Formula; Space group; Case; Functional; Remark; Result
TaMo₁₀ (100); C2/m, No. 12; film 16.8 angstroms in thickness; r2SCAN; doubtful: the cell may not be fully relaxed; minimum nearest-neighbour distance 2.486 Å
Ca₈RhAg₂; C2/m, No. 12; -; PET-OMat-S (machine-learned potential); -; enthalpy of formation -0.20 eV per atom
Zr₂RuGe₂; P4/mbm, No. 127; neutral ruthenium vacancy, supercell size: 30 atoms, reference: pure elements; PET-MAD-S 1.6 (machine-learned potential); -; defect formation enthalpy ΔH_f 1.70 eV
Cu₆As₂PS₇; Pm, No. 6; pair in the far arrangement; PBEsol; -; "mean density of states in a window of roughly ±0.4 eV centred on E_F 0.315 states/eV per atom; energy change ΔE on forming the pair from isolated defects -0.069 eV"
NiSi₂; -; (311)-oriented film, ~15 Å thick, outermost Si replaced by Ge; r2SCAN; -; work function φ 4.76 eV
ZrTi₃Fe₄H₄; Fmm2, No. 42; -; PET-OMat-S (machine-learned potential); -; enthalpy of formation -0.30 eV per atom
BaCu₂O₂; I4₁/amd, No. 141; nickel atom occupying a copper lattice site, 1/12 substitution; r2SCAN; -; substitution energy E_sub 0.42 eV
MgPd2As; -; (001) film, about 8 Å thick (on the ordered crystal's own axes), with In for the outermost Mg; HSE12s; -; theoretical E_gap 0.00 eV
Ta₃W₂Mo₂ (010); P-1, No. 2; film 11.9 angstroms in thickness; PBEsol; doubtful: a label or description may not fit the structure that was computed; work function φ 4.44 eV
Ru₂PtNiAl₄ (11-20); R-3m, No. 166; film 10.5 angstroms in thickness; rev-vdW-DF2; doubtful; mean density of states in a window of roughly ±0.2 eV centred on E_F 0.378 states/eV per atom
Ta₃Mo₄ (10-11); R-3m, No. 166; film 11.4 angstroms in thickness; N12; -; mean density of states in a window of roughly ±0.2 eV centred on E_F 0.780 states/eV per atom
CaNi₃O₄; Pm-3n, No. 223; neutral nickel vacancy, supercell size: 32 atoms, reference: pure elements; LDA; doubtful: it includes the strain energy of another functional's geometry; defect formation enthalpy ΔH_f 2.05 eV
Cd₃SnSe₄ (100); I-42m, No. 121; film 9.4 angstroms in thickness; HISS; doubtful: it includes the strain energy of another functional's geometry; E_surf 0.64 J/m^2
TiCo; Cmcm, No. 63; -; vdW-DF3-opt1; -; mean density of states in a window of roughly ±0.2 eV centred on E_F 0.567 states/eV per atom
Sb₃Se₄; R-3m, No. 166; neutral selenium vacancy (6-fold site), 49-atom supercell; rVV10; -; mean density of states in a window of roughly ±0.4 eV centred on E_F 0.308 states/eV per atom
Ba4FeCuO4F4; Cmmm; -; SevenNet-l3i5 (machine-learned potential); -; "shear sound speed (polycrystalline) 2.456 km s⁻¹; elastic Debye temperature θ_D 318.4 K"
B27-TiB (110); -; film 4.1 angstroms in thickness; r2SCAN; -; work function φ 3.95 eV
IrCo₂Al; P4/mmm, No. 123; -; MACE-MPA-0 (machine-learned potential); doubtful: it relaxed to a cell whose proportions differ from the given one's by over 8%; "Voigt–Reuss–Hill shear modulus 89.29 GPa; Young's modulus (Voigt–Reuss–Hill average) 231.9 GPa; C11 330.9 GPa; C12 95.80 GPa; C13 173.3 GPa; C33 201.8 GPa"
Sr₂Pt₄Zn₃In; P-4m2, No. 115; neutral strontium antisite on the platinum site (site 1 of 3), 30-atom supercell; PBEsol; -; mean density of states in a window of roughly ±0.4 eV centred on E_F 0.418 states/eV per atom
ordered Hf₀.₂Zr₀.₈C; C2/m, No. 12; tantalum atom occupying a zirconium lattice site (site 1 of 2), 1/12 substitution; HSE06; -; mean density of states in a window of roughly ±0.4 eV centred on E_F 0.115 states/eV per atom
MgGd₃AlS₇; P6₃, No. 173; neutral gadolinium vacancy, 24-atom supercell; HSE06; -; "theoretical largest gap near E_F 2.746 eV; theoretical ε(lowest unoccupied) − ε(highest occupied) 0.000 eV"
Sn₂TeSe₆; -; neutral tellurium antisite on the tin site in a sheet, supercell size: 27 atoms, reference: pure elements; LDA; doubtful: it includes the strain energy of another functional's geometry; defect formation enthalpy ΔH_f 1.06 eV
InGaBSb₃ (100); Imm2, No. 44; film 4.1 angstroms in thickness; r2SCAN; -; theoretical E_g (direct) 0.521 eV
Ti₆GaN; -; (11-20)-oriented film, film thickness ~12 Å, plane indexed on the ordered lattice; r2SCAN; -; mean density of states in a window of roughly ±0.2 eV centred on E_F 1.077 states/eV per atom
Co₂PtSi₂; P4/mbm, No. 127; -; MACE-MPA-0 (machine-learned potential); -; bulk elastic modulus 234 GPa
Ca₂SnO₄; Pbam, No. 55; lead atom occupying a tin lattice site, 1/4 substitution; HSE06; -; "lattice parameter along the a axis 5.754 Å; b lattice parameter 9.759 Å; c-axis lattice parameter 3.289 Å; average nearest-neighbor distance at the 6-coordinate dopant site 2.184 Å; per-atom volume change ΔV/V_0 1.388 %"
Cu₃AsSe₄; I-42m, No. 121; sodium atom occupying a copper lattice site (site 2 of 2), 1/15 substitution; r2SCAN+SOC; doubtful: it includes the strain energy of another functional's geometry; substitution energy E_sub -0.98 eV
Cd4Hg3ZnS8; Pm; neutral Hg-on-Cd antisite (site 3 of 4), 32-atom cell; HSE06; -; "theoretical largest gap near E_F 1.332 eV; theoretical ε(lowest unoccupied) − ε(highest occupied) 1.332 eV"
ordered Cd₀.₇₅Zn₀.₂₅Te; Pm, No. 6; indium atom occupying a cadmium lattice site (site 1 of 3), 1/12 substitution; PBEsol; -; "theoretical largest gap near E_F 0.625 eV; theoretical ε(lowest unoccupied) − ε(highest occupied) 0.000 eV"
Sc8FeCu2; C2/m; -; BEEF-vdW; -; theoretical E_gap 0.00 eV
Ru₅Co₃Ge₂Si₆; P4mm, No. 99; -; AM05; doubtful: it includes the strain energy of another functional's geometry; enthalpy of formation -0.56 eV per atom
RbNiBr₃; P6₃/mmc, No. 194; -; HSEsol; not the ground state; theoretical E_gap 3.17 eV